First-principles data

At the PBEsol on r²SCAN+rVV10 geometries level, an unsupported 6-cation-layer ZrO2 (100) slab cleaved from the monoclinic P21/c phase (adsorbate density 2 NH3/28 Å² on each face) (remark: not checked against measurements; sensitive to the arrangement of H) shows an absolute difference in E_vac between the top and bottom surfaces of 0.00 eV.